First-principles data

Calculations on Zr3TlB5 in R-3m with a learned potential, on a structure that the potential relaxed and DFT didn't yield a volume after relaxation with a machine-learning interatomic potential instead of DFT of 12.31 Å³ per atom, an energy of formation ΔE$_f$ from a machine-learned interatomic potential at the geometry optimized with that potential rather than DFT of -0.906 eV per atom and a MLP-predicted formation energy with respect to competing phases for a structure relaxed by the MLP only, without DFT of 18 meV atom⁻¹.
Calculations on La$_2$NSe in P4/nmm, No. 129 with a learned potential, on a structure that the potential relaxed and DFT didn't yield a volume after relaxation with a machine-learning interatomic potential instead of DFT of 23.97 Å³ per atom, an energy of formation ΔE$_f$ from a machine-learned interatomic potential at the geometry optimized with that potential rather than DFT of -1.692 eV per atom and a MLP-predicted formation energy with respect to competing phases for a structure relaxed by the MLP only, without DFT of 166 meV atom⁻¹.
Calculations on Ca2YCuS4 in Pnma with a learned potential, on a structure that the potential relaxed and DFT didn't yield a volume after relaxation with a machine-learning interatomic potential instead of DFT of 22.28 Å³ per atom, an energy of formation ΔE$_f$ from a machine-learned interatomic potential at the geometry optimized with that potential rather than DFT of -2.001 eV per atom and a MLP-predicted formation energy with respect to competing phases for a structure relaxed by the MLP only, without DFT of 59 meV atom⁻¹.
With a learned potential, on a structure that the potential relaxed and DFT didn't, we obtain for GaHfOSeS in P3m1 a volume after relaxation with a machine-learning interatomic potential instead of DFT of 19.50 Å³ per atom, an energy of formation ΔE$_f$ from a machine-learned interatomic potential at the geometry optimized with that potential rather than DFT of -1.959 eV per atom and a MLP-predicted formation energy with respect to competing phases for a structure relaxed by the MLP only, without DFT of 52 meV atom⁻¹.